DFT results

With PBE0-D3(BJ), we obtain for the gas-phase reaction Cr(C2H4)(CO)5 → Cr(CO)5 + C2H4 a Cr-C distance to the leaving ligand in the reactant of 2.282 Å, a total Wiberg-Mayer bond order to the leaving ligand of 0.59, a Bader charge on the leaving ligand in the reactant of -0.04 e and an electronic dissociation energy to unrelaxed fragments of 155 kJ/mol.
With PBE0-D3(BJ), we obtain for the gas-phase reaction Cr(vtms)(CO)5 → Cr(vtms)(CO)4 + CO (vtms: vinyltrimethylsilane) a Cr-C distance to the leaving ligand in the reactant of 1.886 Å, a total Wiberg-Mayer bond order to the leaving ligand of 0.78, a relaxed force constant of the bond that breaks of 230 N/m, a Bader charge on the leaving ligand in the reactant of -0.22 e and an electronic dissociation energy to unrelaxed fragments of 172 kJ/mol.